Simulation summary

Cs2Cu3IrF12 in R-3m
functional: DFT-r2SCAN
electron density of states mass: 5.7 m_e
effective density of conduction states at 300 K: 3.5e+20 per cm³
distance to the next conduction band of its spin: 0.33 eV
distance to the conduction bottom of the other spin: 0.95 eV
hole mass: 9.7 m_e
hole density of states mass: 6.6 m_e

C12H32Cl2MgN4O6 in P-1
functional: r²SCAN+rVV10
mean Bader charge (N): -1.32 e
mean Bader charge (H): 0.14 e
mean Bader charge (Mg): 1.78 e
mean Bader charge (C): 0.71 e
mean Bader charge (O): -1.30 e
mean Bader charge (Cl): -0.78 e

C12H21N2NaS in P-1, No. 2
functional: r²SCAN + SOC
valence spin splitting: 0.00 meV
valence spin splitting coefficient α: 0.00 eV Å
conduction spin splitting: 0.00 meV
conduction spin splitting coefficient α: 0.00 eV Å

Pt4InB in C2/c, No. 15
functional: DFT-r2SCAN
nearest neighbours (Pt–B): 2.13 Å
nearest neighbours (Pt–In): 2.76 Å

Ca3GaAlGe2 in Imm2, No. 44
functional: DFT-r2SCAN
bulk modulus: 52 GPa

Ca4RhAu3 in R-3m, No. 166
functional: DFT-r2SCAN
interband ε2 (3 eV): 3.2
interband ε2 (5 eV): 5.2

Ca4IrPt in C2/c
functional: DFT-r2SCAN
reflectance (450 nm): 38 %
reflectance (550 nm): 49 %
reflectance (633 nm): 50 %
reflectance (650 nm): 50 %

Mo3Cr3Si2 in R32, No. 155
functional: DFT-r2SCAN
field gradient Vzz (Mo): 7.18 ×10²¹ V/m²
field gradient's asymmetry (Mo): 0.04
quadrupole coupling size (Mo): 3.82 MHz
highest NQR line (Mo): 1.15 MHz
field gradient Vzz (Cr): 0.33 ×10²¹ V/m²
field gradient's asymmetry (Cr): 0.07

Pd8Cu2Se in Immm
functional: DFT-r2SCAN
colour CIELAB (L*): 81
colour CIELAB (a*): 0.00
colour CIELAB (b*): 2
colour CIELAB (C*): 2

CH4EuNaO7P2 in P21/c, No. 14
functional: DFT-HSE06
calculated band gap: 3.20 eV

WMo2Se6 in P-6m2
functional: r²SCAN shifted to the HSE06 gap + SOC
calculated onset above band gap: 0.28 eV
onset of direct absorption at 10 per μm: 2.06 eV
direct absorption at 589 nm: 11 per μm
efficiency of an ideal solar cell 0.5 μm thick by direct absorption: 23.9 %

Ni4Cu2Zn in C2/m, No. 12
functional: DFT-r2SCAN
mean Bader charge (Ni): -0.08 e
mean Bader charge (Cu): 0.01 e
mean Bader charge (Zn): 0.29 e

Sr4MgIn2 in R-3m, No. 166
functional: DFT-r2SCAN
plasma frequency: 1.76 eV
rms Fermi velocity: 2.26 ×10⁵ m/s
resistivity times mean free path: 43.5 ×10⁻¹⁶ Ω m²
lowest plasma frequency: 1.75 eV
highest plasma frequency: 1.76 eV
resistivity times mean free path along best axis: 40.9 ×10⁻¹⁶ Ω m²

BaBi3 in Cmcm, No. 63
functional: r²SCAN+rVV10
plasma frequency: 4.97 eV
rms Fermi velocity: 8.69 ×10⁵ m/s
resistivity times mean free path: 19.1 ×10⁻¹⁶ Ω m²
lowest plasma frequency: 2.70 eV
highest plasma frequency: 5.86 eV
resistivity times mean free path along best axis: 14.6 ×10⁻¹⁶ Ω m²

ScTaVO6 in P42nm, No. 102
functional: r²SCAN+U
magnetisation: 0.12 T

Rb2GeBr6 in Fm-3m, No. 225
functional: r²SCAN+rVV10
distance to the next valence band: 0.00 eV

Ag6Ga2Al3 in R-3m, No. 166
functional: DFT-r2SCAN
reflectance (450 nm): 78 %
reflectance (550 nm): 77 %
reflectance (633 nm): 78 %
reflectance (650 nm): 78 %

Ba3Zn2In4 in C2/m, No. 12
functional: DFT-r2SCAN
mean Bader basin volume (Ba): 29.2 Å³
mean Bader basin volume (Zn): 27.7 Å³
mean Bader basin volume (In): 34.7 Å³

Ba5In4Te4S7 in Imm2
functional: r²SCAN+rVV10 shifted to the HSE06 gap
calculated onset above band gap: 0.37 eV
onset of direct absorption at 10 per μm: 3.21 eV
direct absorption at 589 nm: 0.32 per μm
efficiency of an ideal solar cell 0.5 μm thick by direct absorption: 15.0 %

Ba2FeF6 in Cmce, No. 64
functional: r²SCAN+U
bulk over shear modulus: 2.82
longitudinal sound speed: 4.39 km/s
transverse sound speed: 2.15 km/s
mean sound speed: 2.42 km/s
Debye temperature: 274 K
minimum lattice thermal conductivity: 0.70 W/(m K)

Rb3Pb2Br3Cl4 in Imm2
functional: r²SCAN+rVV10
mean Bader basin volume (Rb): 31.2 Å³
mean Bader basin volume (Pb): 24.2 Å³
mean Bader basin volume (Br): 41.9 Å³
mean Bader basin volume (Cl): 37.5 Å³

Mn3Cr9S16 in R3m, No. 160
functional: DFT-r2SCAN
density: 3.69 g/cm³

SrLaAgTe3 in P21/m, No. 11
functional: DFT-HSE06
calculated band gap: 1.30 eV

Hg2BrF2 in P-1
functional: r²SCAN + SOC
valence spin splitting: 0.00 meV
valence spin splitting coefficient α: 0.00 eV Å
conduction spin splitting: 0.00 meV
conduction spin splitting coefficient α: 0.00 eV Å